Q: What does r²SCAN with semicore states give for an O atom (bonded to 1 In and 2 Zn at 1.87 to 2.02 Å) in amorphous InGaZnO4 of low density (5.24 g/cm³) (defect-free, quenched sample 3) (remark: such values missed their lab check; a learned potential made the glass)?
A: The ¹⁷O C_Q is 5.30 MHz.

Task: estimate the transition-state theory on ωB97M-V//r²SCAN+rVV10 result for the reaction C3H7Cl2OSi* + H* → C3H8Cl2OSi at a full inhibitor layer of trichloro(propyl)silane (bound by Si(nPr)Cl3 + H* → SiC3H7Cl2* + HCl; 2.5 per nm²) on amorphous HfO₂ surface with an OH density of 6.7 nm⁻² (surface cell area 1.19 nm²) (remark: r2SCAN+rVV10 missed its lab check on layers' densities and losses; one patch of a glass that a learned potential made; the loss may only thin the layer).
Answer: common logarithm of the net per-site reaction rate in s⁻¹ at 150 °C, competition from other reactions ignored -13.1, common logarithm of the net per-site reaction rate in s⁻¹ at 250 °C, competition from other reactions ignored -7.0, common logarithm of the net per-site reaction rate in s⁻¹ at 350 °C, competition from other reactions ignored -2.9 and common logarithm of the net per-site reaction rate in s⁻¹ at 450 °C, competition from other reactions ignored 0.1

Q: What does r²SCAN-D4//ωB97X-D3(BJ) give for the capture of a free electron by vapor-phase SiF₃(NH₂) with dissociation to SiF₃⁻ + NH₂ (remark: not checked against measurements)?
A: The thermodynamic threshold energy at 0 K is 2.64 eV.

Q: What does transition-state theory on optB88-vdW//r²SCAN+rVV10 give for the reaction O-H* + Hf(NMe2)4 → O-Hf(NMe2)3* + HNMe2 (Hf(NMe2)4 = tetrakis(dimethylamido)hafnium) at a full inhibitor layer of trimethoxy(propyl)silane (bound by Si(nPr)(OMe)3 + H* → SiC5H13O2* + CH4O; 1.8 per nm²), less one molecule per cell, on O-covered TiN(111) (1 ML O in the sites the next N layer would occupy), 1/3 of the O carrying H (1.62 nm² surface unit cell, gas-phase pressure of 10 Pa) (remark: not checked against measurements; an upper limit; other bonds change too; with estimated vibrations)?
A: The common logarithm of the net per-site reaction rate in s⁻¹ at 150 °C, competition from other reactions ignored is 4.1, the common logarithm of the net per-site reaction rate in s⁻¹ at 250 °C, competition from other reactions ignored is 4.1 and the common logarithm of the net per-site reaction rate in s⁻¹ at 350 °C, competition from other reactions ignored is 4.0.